Compound & Symmetry & System & Theory & Result \\
\hline
MnB$_{13}$C & Ima2 & - & r²SCAN & mass per unit volume 3.07 g/cm³; energy relative to the most stable decomposition products 80 meV/atom; cohesive energy per atom 6.13 eV/atom \\
Tl$_{3}$HgCdTa$_{3}$O$_{14}$ & C2/c & - & GGA-PBEsol & shear modulus G 58 GPa; Young's modulus E 154 GPa \\
HfCs$_{12}$SiTe$_{2}$F$_{16}$ & Cmmm & - & HSE & calculated direct gap E$_{g}$^dir 3.41 eV \\
TiHgO$_{3}$ & R3c & - & r²SCAN & calculated VBM–CBM gap 1.85 eV \\
Sc$_{2}$AgLiO$_{4}$ (0001) & P-3m1 & against: InP & band alignment (HSE06, as a correction to r2SCAN) & conduction-band discontinuity ΔE$_{C}$ with respect to InP (HSE06 hybrid functional) 3.85 eV; valence-band discontinuity ΔE$_{v}$ seen by holes from InP (HSE06 hybrid functional) -1.00 eV; lower of the HSE06 electron and hole injection barriers from InP -1.00 eV \\
Ti$_{5}$Cu$_{2}$O$_{11}$ & P-1 & - & r2SCAN+U & calculated VBM–CBM gap 1.33 eV \\
HgHf (001) & P4/nmm & - & r²SCAN & WF 4.17 eV \\
K$_{3}$B$_{6}$O$_{10}$Br & R3m & - & r²SCAN & bulk modulus K 58 GPa \\